crystal & space group & theory & B0 [GPa] \\
\hline
hexagonal Pm3Al & P6_3/mmc & DFT-r2SCAN & 47 \\
SrFeTeO6 & C2 & r2SCAN+rVV10 & 105 \\
rhombohedral ErNb2Fe9 & R-3m & DFT-r2SCAN & 154 \\
orthorhombic CaV4O6 & Cmcm & DFT-r2SCAN & 177 \\
monoclinic Zr2Ti2Co2In5 & P2/m & DFT-r2SCAN & 100 \\
hexagonal Li2Sc3Pt3 & P6_3/mcm & DFT-r2SCAN & 85 \\
monoclinic Mg(ClO4)2 (anhydrous magnesium perchlorate) & P2_1/c & r2SCAN+rVV10 & 38 \\
ThCr2Si2-type ScCo2Si2 & - & DFT-r2SCAN & 172 \\
cubic BaGeSi & P2_13 & DFT-r2SCAN & 51 \\
orthorhombic Co2TaTe2 & Pnma & r2SCAN+rVV10 & 51 \\
Th4Si3S & I4/mmm & r2SCAN+rVV10 & 99 \\
tetragonal Hf3Te & I-4 & DFT-r2SCAN & 122 \\
ZrRh3Zn2 & P-3m1 & DFT-r2SCAN & 191 \\
orthorhombic ZnGeN2 & Pna21 & r2SCAN+rVV10 & 190 \\
delafossite silver aluminium oxide & R-3m & DFT-r2SCAN & 175 \\
monoclinic Pd8Au2Tl & C2/m & DFT-r2SCAN & 166 \\
In2SnTe & I-42d & r2SCAN+rVV10 & 39 \\
orthorhombic Tb2SbSe & Pmmn & r2SCAN+rVV10 & 76 \\
Sc2Ti3Si4 & Pnma & DFT-r2SCAN & 124 \\
tetragonal ErRhP & I4_1md & DFT-r2SCAN & 148 \\
Ir4Ge & Cmmm & DFT-r2SCAN & 261 \\
tetragonal MgFe47Ge16 & I4/mmm & DFT-r2SCAN & 157 \\
monoclinic Ti6C3O2 & C2/m & DFT-r2SCAN & 213 \\
tetragonal Y10Sn4C3 & I4/mmm & DFT-r2SCAN & 79 \\
SrZrGeO5 & C2/c & r2SCAN+rVV10 & 110 \\
tetragonal MgHgTe2 & P-4m2 & r2SCAN+rVV10 & 41 \\
orthorhombic NbPtSi & Pnma & DFT-r2SCAN & 231 \\
orthorhombic Mo2RhB2 & Pnnm & DFT-r2SCAN & 307 \\
orthorhombic Dy3ZrN4 & Cmmm & r2SCAN+rVV10 & 203 \\
monoclinic Nb15C8As & Cm & DFT-r2SCAN & 196 \\
Sr2GeTe2S2 & P21/m & r2SCAN+rVV10 & 36 \\
post-perovskite CaRhO3 & - & DFT-PBEsol & 171 \\